Calculated properties

PBEsol on HSE06 geometries run on gallium nitride, pair made of manganese at the gallium position and phosphorus at the nitrogen position, charge +1, spin 3/2, about Cs symmetry, nucleus: P with 1 Mn at 2.21 Å and 3 Ga at 2.25 to 2.26 Å, part of the defect, 2.21 Å from the atom with the most spin (remark: the isotropic part lacks core polarization; in a test radical the isotropic part was over 25% off the all-electron value) finished: isotropic ³¹P hyperfine coupling constant = -34.1 MHz, axial hyperfine parameter b of phosphorus-31 (with A∥ = a + 2b) = -12.6 MHz
DD-PBE0 on HSE06 geometries run on indium phosphide, gallium at the phosphorus position, charge -1, spin 1/2, about C1 symmetry, nucleus: P with 4 In at 2.56 to 2.58 Å, 4.21 Å from the atom with the most spin (remark: the isotropic part lacks core polarization) finished: isotropic ³¹P hyperfine coupling constant = 74.7 MHz, axial hyperfine parameter b of phosphorus-31 (with A∥ = a + 2b) = 22.3 MHz
r²SCAN on HSE06 geometries run on zinc-blende GaP in F-43m, As on Ga's site, charge -1, spin 1/2, about C3v symmetry, nucleus: P with 3 Ga at 2.33 to 2.35 Å and 1 As at 2.42 Å, 2.42 Å from the atom with the most spin, mean of 3 alike (remark: the isotropic part lacks core polarization) finished: isotropic ³¹P hyperfine coupling constant = 112 MHz, axial hyperfine parameter b of phosphorus-31 (with A∥ = a + 2b) = 40.0 MHz
DD-PBE0 on HSE06 geometries run on hafnium silicate in No. 141, pair made of phosphorus at the silicon position and the hafnium vacancy, charge 0, spin 1/2, about C1 symmetry, nucleus: P with 4 O at 1.50 to 1.56 Å, part of the defect, 4.4 Å from the atom with the most spin (remark: this charge is never the stable one; the isotropic part lacks core polarization) finished: isotropic ³¹P hyperfine coupling constant = -0.27 MHz, axial hyperfine parameter b of phosphorus-31 (with A∥ = a + 2b) = 0.35 MHz